gas-phase dissociation MoO2(Me-amd)2⁺ → MoO(Me-amd)2 + O⁺, Me-amd: N,N'-dimethylacetamidinato by ωB97M-V//ωB97X-D3(BJ) (remark: not checked against measurements) → dissociation energy at 0 K 11.19 eV
gas-phase dissociation ZnMeBr⁺ → ZnMe⁺ + Br by ωB97M-V//ωB97X-D3(BJ) (remark: not checked against measurements) → dissociation energy at 0 K 1.18 eV
the gas-phase dissociation Hf(tBu)(OMe)3⁺ → Hf(tBu)(OMe)2 + OCH3⁺ (rearranged) by ωB97M-V//ωB97X-D3(BJ) (remark: not checked against measurements) → dissociation energy at 0 K 5.56 eV
gas-phase dissociation GaMe2(vinyl)⁻ → GaMe2 + C2H3⁻ by ωB97M-V//ωB97X-D3(BJ) (remark: not checked against measurements; the ion is at best metastable) → dissociation energy at 0 K 2.85 eV
gas-phase dissociation Si(SiMe3)Cl2⁻ → Si(SiMe3)Cl + Cl⁻ by ωB97M-V//ωB97X-D3(BJ) (remark: not checked against measurements) → dissociation energy at 0 K 2.33 eV
the gas-phase dissociation GeCl3(NHtBu)⁻ → GeCl3⁻ + NHtBu by ωB97M-V//ωB97X-D3(BJ) (remark: not checked against measurements) → dissociation energy at 0 K 0.88 eV
gas-phase dissociation Zn(MeCp)⁺ → Zn⁺ + MeCp by ωB97M-V//ωB97X-D3(BJ) (remark: not checked against measurements) → dissociation energy at 0 K 2.62 eV
gas-phase dissociation AlH2(NEtMe2)⁺ → AlH(NEtMe2)⁺ + H by ωB97M-V//ωB97X-D3(BJ) (remark: not checked against measurements) → dissociation energy at 0 K 3.62 eV
gas-phase dissociation SiH(NMe2)⁻ → Si(NMe2) + H⁻ by ωB97M-V//ωB97X-D3(BJ) (remark: not checked against measurements; more diffuse functions might bind the anion more; the ion is at best metastable) → dissociation energy at 0 K 2.48 eV
dissociation of SiHI⁻ into SiH⁻ and I in the gas phase by ωB97M-V//ωB97X-D3(BJ) (remark: not checked against measurements) → dissociation energy at 0 K 3.26 eV
breakup of the free negative ion ReOCl⁻ into ReO and Cl⁻ fragments by ωB97M-V//ωB97X-D3(BJ) (remark: not checked against measurements; a ground state's spin is unsure; lacks the spin-orbit correction) → dissociation energy at 0 K 3.06 eV
Cl⁺ elimination from AsOCl⁺ in vacuum to yield AsO by ωB97M-V//ωB97X-D3(BJ) (remark: not checked against measurements) → dissociation energy at 0 K 5.77 eV
the gas-phase dissociation Si(vinyl)Cl3⁻ → SiCl3⁻ + C2H3 by ωB97M-V//ωB97X-D3(BJ) (remark: not checked against measurements) → dissociation energy at 0 K 1.64 eV
the gas-phase dissociation TeO2(OH)⁻ → TeO2 + OH⁻ by ωB97M-V//ωB97X-D3(BJ) (remark: not checked against measurements) → dissociation energy at 0 K 3.94 eV
gas-phase dissociation CF3CHFCF3⁻ (much stretched) → CF3CHF + CF3⁻, parent molecule: 1,1,1,2,3,3,3-heptafluoropropane by ωB97M-V//ωB97X-D3(BJ) (remark: not checked against measurements) → dissociation energy at 0 K 2.32 eV
the gas-phase dissociation InH3(OH2)⁺ (in loosely held pieces) → InH3 + H2O⁺ by ωB97M-V//ωB97X-D3(BJ) (remark: not checked against measurements) → dissociation energy at 0 K 4.05 eV
Cl⁺ elimination from CoCl(NH2)⁺ in vacuum to yield Co(NH2) by ωB97M-V//ωB97X-D3(BJ) (remark: not checked against measurements; a ground state's spin is unsure; spin-contaminated) → dissociation energy at 0 K 8.16 eV
gas-phase dissociation AlMe2(NMe3)⁺ → AlMe(NMe3)⁺ + CH3 by ωB97M-V//ωB97X-D3(BJ) (remark: not checked against measurements) → dissociation energy at 0 K 3.75 eV
gas-phase dissociation CoCp(CNMe)⁺ → CoCp + CNMe⁺, CNMe: methyl isocyanide by ωB97M-V//ωB97X-D3(BJ) (remark: not checked against measurements) → dissociation energy at 0 K 7.24 eV
gas-phase dissociation HfF(NMe2)2⁻ → HfF(NMe2) + NMe2⁻ by ωB97M-V//ωB97X-D3(BJ) (remark: not checked against measurements) → dissociation energy at 0 K 3.62 eV
gas-phase elimination of atomic hydrogen from BHF⁺ yielding BF⁺ by ωB97M-V//ωB97X-D3(BJ) (remark: not checked against measurements) → dissociation energy at 0 K 5.20 eV
gas-phase dissociation AsH2(iPr)⁺ → AsH2⁺ + iPr by ωB97M-V//ωB97X-D3(BJ) (remark: not checked against measurements) → dissociation energy at 0 K 3.10 eV
the gas-phase dissociation WF4Cl2⁺ → WF3Cl2⁺ + F by ωB97M-V//ωB97X-D3(BJ) (remark: not checked against measurements) → dissociation energy at 0 K 1.96 eV
the gas-phase dissociation CH2(SiCl3)2⁺ → SiCl3CH2SiCl2 + Cl⁺, parent molecule: bis(trichlorosilyl)methane by ωB97M-V//ωB97X-D3(BJ) (remark: not checked against measurements) → dissociation energy at 0 K 7.24 eV